DFT results

At the PET-OMat-S (machine-learned potential) level, TaMoN<sub>2</sub> [P-6m2] shows a B<sub>0</sub> of 354 GPa.